scalar-relativistic MP2 predicts that the Ca–Ta pair (neutral atoms, isolated) (lowest state found, head-on (180° c.m. scattering), c.m. energies) (remark: not checked against measurements; lacks spin-orbit coupling, which matters here) has a closest-approach distance at 3 eV of 1.893 Å, a closest-approach distance at 10 eV of 1.612 Å, a closest-approach distance at 30 eV of 1.358 Å and a closest-approach distance at 100 eV of 1.074 Å. scalar-relativistic PBE0 predicts that the Tc–Pt pair (neutral atoms, isolated) (lowest state found, head-on (180° c.m. scattering), c.m. energies) (remark: not checked against measurements; lacks spin-orbit coupling, which matters here) has a closest-approach distance at 1 eV of 1.814 Å, a closest-approach distance at 3 eV of 1.749 Å, a closest-approach distance at 10 eV of 1.605 Å, a closest-approach distance at 30 eV of 1.414 Å and a closest-approach distance at 100 eV of 1.181 Å.